Computed values

crystal; space group; system; theory; remark; result
anatase titanium(IV) oxide; -; titanium-site manganese, N↑ − N↓ equivalent to 2 μB at q = +1 and 3 μB at q = 0; DFT-r2SCAN; "the same atoms are lower as another defect; the spin is unsure; may be a broken-symmetry spin state; the host also self-traps holes; such energies were too low in their lab check"; vertical photoionization energy for hole emission from charge state +1 1.07 eV
4H-SiC; P63mc; vanadium (V, which isn't a vacancy) on Si's site next to interstitial H, on the hexagonal site of Si, net spin 2 μB at charge 0 and 1 μB at charge -1, in a metastable form at charge 0; DD-r2SCAN; "a lower electronic state was found; such values missed their lab check"; "vertical photoionization energy for electron emission from charge state -1 3.10 eV; vertical transition energy for radiative hole capture, initial charge state -1 0.41 eV"
quartz (silicon(IV) oxide); #154; germanium–carbon defect pair (Ge_Si–C_Si), N↑ − N↓ equivalent to 1 μB at q = -1 and 0 μB at q = -2; HISS; "one charge is never the lowest (negative U); the same atoms are lower as another defect; such values missed their lab check"; "vertical photoionization energy for electron emission from charge state -2 3.76 eV; vertical transition energy for radiative hole capture, initial charge state -2 5.21 eV"
monoclinic HfO2; P21/c; vacancy of O next to a vacancy of O, on the O site with 4 Hf neighbours at a mean 2.20 Å and the O site with 4 Hf neighbours at a mean 2.20 Å, net spin 1 μB at charge -1 and 0 μB at charge -2; DFT-r2SCAN; "the spin is unsure; such energies were too low in their lab check"; vertical photoionization energy for electron emission from charge state -2 0.69 eV